Computed values

HfTi2VO8 (space group Pmmm), +2% uniaxial strain along [001] | DFT-PBEsol (remark: doubtful) | spin polarisation near the Fermi level 90.67 %
chromium vanadate (space group #31), in the CrNbO₄ lattice | DFT-PBEsol (remark: doubtful: the average over energy may be far from the value at the Fermi level itself, and can even change the other way) | spin polarisation near the Fermi level 96.44 %
Sc2MnS4Cl2 (space group I4/mmm) | PW91 (remark: doubtful: the average over energy may be far from the value at the Fermi level itself, and can even change the other way) | spin polarisation near the Fermi level 89.96 %
B2 CuTi (space group #221), starting from the P4/mmm structure | AM05 | spin polarisation near the Fermi level -3.34 % | largest spin moment on one atom 0.539 μB
Sn₂VS₆ (space group #164), 2 GPa | rev-vdW-DF2 | spin polarisation near the Fermi level 79.67 % | largest spin moment on one atom 1.158 μB
ordered Co₂Si₀.₇₅Ge₀.₂₅ (space group #6), uniaxial strain ε = -1% along [010] | DFT-PBEsol | spin polarisation near the Fermi level -5.80 % | largest spin moment on one atom 0.309 μB | energy relative to the unstrained cell 1.039 meV/atom | uniaxial stress, positive in tension -2.960 GPa
Ni₂MnSi (space group #221) | DFT (LDA) (remark: not the ground state) | spin polarisation near the Fermi level -36.76 % | largest spin moment on one atom 3.596 μB
ZrNbTi2O8 (space group C222), +1.6% biaxial strain in the (010) plane | DFT-PBE (remark: doubtful) | spin polarisation near the Fermi level 26.27 % | largest spin moment on one atom 0.152 μB
BaSrTiRuO6 (space group P4mm), -2.25% biaxial strain in the (110) plane | LAK (remark: doubtful) | spin polarisation near the Fermi level -91.69 % | largest spin moment on one atom 1.401 μB
NbDyS₄ (space group #119), 2 GPa | DFT-PBEsol | spin polarisation near the Fermi level -92.61 % | largest spin moment on one atom 4.789 μB
FeIn₂F₄ (space group #139) | DFT-r2SCAN | spin polarisation near the Fermi level -93.41 % | largest spin moment on one atom 3.476 μB
Ni₂Fe₃ (space group #69), biaxially strained by +1% in the (001) plane | DFT-PBEsol (remark: doubtful) | spin polarisation near the Fermi level -17.95 %